Simulation summary

AsB2P (P-4m2), P vacancy / HSE06 hybrid DFT / transition level above valence band (0/-1) 0.61 eV / transition level below conduction band (0/-1) 1.19 eV / transition level above valence band (-1/-2) 1.17 eV / transition level below conduction band (-1/-2) 0.64 eV
AlBaFO4Sr2 (I4/mcm), Sr vacancy / HSE06 hybrid DFT (remark: further charges may be stable) / transition level above valence band (-1/-2) 1.03 eV / transition level below conduction band (-1/-2) 5.08 eV
stannite CdCu2GeTe4, substitutional N on the Te site / r2SCAN+rVV10 with HSE06 band edges / transition level above valence band (0/-1) 0.04 eV / transition level below conduction band (0/-1) 0.65 eV
beta-Ga2O3, substitutional Zn on the Ga site adjacent to an O vacancy / HSE06 hybrid DFT / transition level above valence band (+1/-1) 3.15 eV / transition level below conduction band (+1/-1) 1.03 eV
Al2B2F2O6Sn (I4_1/amd), substitutional Si on the B site / r2SCAN with HSE06 band edges / transition level above valence band (+1/0) 2.34 eV / transition level below conduction band (+1/0) 2.99 eV / transition level above valence band (0/-1) 3.16 eV / transition level below conduction band (0/-1) 2.17 eV
InGeO3 (P-31m), Cl on O's site / HSE06 hybrid DFT / transition level above valence band (+1/0) 2.69 eV / transition level below conduction band (+1/0) 0.05 eV
hexagonal La2O3 (P-3m1), Cl interstitial / r2SCAN with HSE06 band edges / transition level above valence band (+2/0) 1.64 eV / transition level below conduction band (+2/0) 3.65 eV / transition level above valence band (0/-1) 2.14 eV / transition level below conduction band (0/-1) 3.15 eV
LaSeF (P63/mmc), Mg on La's site / r2SCAN with HSE06 band edges (remark: further charges may be stable) / transition level above valence band (0/-1) 0.40 eV / transition level below conduction band (0/-1) 2.22 eV
normal spinel In2MgS4, native S interstitial / HSE06 hybrid DFT (remark: further charges may be stable) / transition level above valence band (+4/+2) 0.48 eV / transition level below conduction band (+4/+2) 2.27 eV / transition level above valence band (+2/+1) 0.76 eV / transition level below conduction band (+2/+1) 1.99 eV / transition level above valence band (+1/0) 0.89 eV / transition level below conduction band (+1/0) 1.86 eV
BrGaPo (P2_1/c), Ga vacancy / r2SCAN+rVV10 with HSE06 band edges / transition level above valence band (-1/-2) 1.51 eV / transition level below conduction band (-1/-2) 0.69 eV / transition level above valence band (-2/-3) 1.86 eV / transition level below conduction band (-2/-3) 0.34 eV
Ag2Ga2Se3Te (C2), substitutional F on the Se site, Wyckoff position 4c at (0.25, 0.23, 0.29) / r2SCAN+rVV10 with HSE06 band edges / transition level above valence band (+1/-1) 0.89 eV / transition level below conduction band (+1/-1) 0.48 eV
O4SeTe (Cc), substitutional Nb on the Te site / DD-RSH-CAM / transition level above valence band (+1/0) 3.16 eV / transition level below conduction band (+1/0) 2.08 eV / transition level above valence band (0/-3) 3.54 eV / transition level below conduction band (0/-3) 1.70 eV
MgSO4 (Cmcm), interstitial H / r2SCAN with HSE06 band edges / transition level above valence band (+1/-1) 4.38 eV / transition level below conduction band (+1/-1) 3.41 eV
O4Sr2Zr (Pbam), native Sr interstitial / HSE06 hybrid DFT (remark: further charges may be stable) / transition level above valence band (+2/0) 4.43 eV / transition level below conduction band (+2/0) 0.68 eV
CdCu2GeSe2Te2 (Fmm2), Cu vacancy / HSE06 hybrid DFT / transition level above valence band (0/-1) 0.03 eV / transition level below conduction band (0/-1) 0.58 eV
LaSb3O9 (Cmcm), La vacancy / HSE06 hybrid DFT / transition level above valence band (-1/-3) 1.21 eV / transition level below conduction band (-1/-3) 2.30 eV
CdCsH5Rb2 (I4/mcm), native H interstitial / r2SCAN with HSE06 band edges / transition level above valence band (+1/-1) 2.57 eV / transition level below conduction band (+1/-1) 1.21 eV
NaLaGa4S8 (Fddd), S vacancy, site 32h at 0.0 0.0 0.58 / r2SCAN with HSE06 band edges (remark: further charges may be stable) / transition level above valence band (+2/0) 1.70 eV / transition level below conduction band (+2/0) 1.52 eV / transition level above valence band (0/-1) 2.90 eV / transition level below conduction band (0/-1) 0.32 eV / transition level above valence band (-1/-2) 2.99 eV / transition level below conduction band (-1/-2) 0.23 eV
AgCu2Se4Ta (P-42m), substitutional Sr on the Ag site / HSE06 hybrid DFT / transition level above valence band (+1/0) 1.91 eV / transition level below conduction band (+1/0) 0.40 eV
HgP2 (P43212), S on P's site, site 8b at 0.02 0.02 0.63 / r2SCAN with HSE06 band edges / transition level above valence band (+1/-1) 1.32 eV / transition level below conduction band (+1/-1) 0.49 eV
Al4BaS7 (Pmn2_1), substitutional K on the Ba site / r2SCAN with HSE06 band edges / transition level above valence band (0/-1) 0.88 eV / transition level below conduction band (0/-1) 3.27 eV
BeF4H5LiN2 (Pna2_1), substitutional Cl on the F site, Wyckoff site 4a, x = 0.2, y = 0.89, z = 0.8 / HSE06 hybrid DFT / transition level above valence band (+1/0) 1.17 eV / transition level below conduction band (+1/0) 6.36 eV
ordered Mg0.5Zn0.5Se (Pna2_1), substitutional Al on the Mg site / r2SCAN+rVV10 with HSE06 band edges / transition level above valence band (+1/0) 3.08 eV / transition level below conduction band (+1/0) 0.04 eV
rhombohedral GeTe, substitutional Gd on the Ge site / DD-RSH-CAM (remark: 4f levels left out) / transition level above valence band (+1/0) 0.56 eV / transition level below conduction band (+1/0) 0.00 eV
F3Rh (R-3c), native F interstitial / DD-RSH-CAM / transition level above valence band (+1/0) 0.37 eV / transition level below conduction band (+1/0) 4.64 eV / transition level above valence band (0/-1) 2.46 eV / transition level below conduction band (0/-1) 2.55 eV
Hf3O12SnSr4 (P-1), substitutional Li on the Sr site, Wyckoff 2i, at 0.01 0.52 0.25 in direct coordinates / HSE06 hybrid DFT / transition level above valence band (+1/-1) 0.80 eV / transition level below conduction band (+1/-1) 5.13 eV
ordered Cd0.5Zn0.5Te (R3m), substitutional Li on the Zn site / r2SCAN+rVV10 with HSE06 band edges / transition level above valence band (0/-1) 0.06 eV / transition level below conduction band (0/-1) 1.62 eV
F3Ir (R-3c), F vacancy / r2SCAN with HSE06 band edges (remark: further charges may be stable) / transition level above valence band (0/-1) 1.62 eV / transition level below conduction band (0/-1) 1.60 eV
α-BeO, substitutional B on the Be site / PBE0 / transition level above valence band (+1/-1) 7.81 eV / transition level above valence band (-1/-3) 8.79 eV
diamond cubic Si (Fd-3m), substitutional Sn adjacent to substitutional Zn / HSE06 hybrid DFT (remark: at or just beyond a band edge in HSE06) / transition level above valence band (+1/0) 0.00 eV / transition level below conduction band (+1/0) 1.14 eV
H-type La2O7Si2, substitutional Cl on the O site, Wyckoff 2i, at 0.06 0.98 0.15 in direct coordinates / DD-RSH-CAM / transition level above valence band (+1/-1) 6.10 eV / transition level below conduction band (+1/-1) 2.45 eV
orthorhombic Ca2Si (Pnma), Li on Ca's site, site 4c at 0.15 0.25 0.58 / DD-RSH-CAM / transition level above valence band (0/-1) 0.01 eV / transition level below conduction band (0/-1) 0.66 eV